First-principles data

clean NiAl(110) surface after addition of 8.7 Cl/nm², recoil ejection of Cl from the surface, kick along the outward normal to the Cl atom, which has 1 Cl-Ni and 2 Cl-Al bonds to the surface and is outermost, 0.92 nm² cell at 0 K | r²SCAN | Cl–Ni bond length to the surface before the recoil 2.35 angstrom | average Cl-Al bond length to the surface before the kick 2.48 angstrom | Bader charge on the kicked Cl atom before the kick -0.75 e | mean partial charge from Bader analysis on the aluminum attached to it before momentum transfer 1.94 e | mean partial charge from Bader analysis on the nickel attached to it before momentum transfer -1.48 e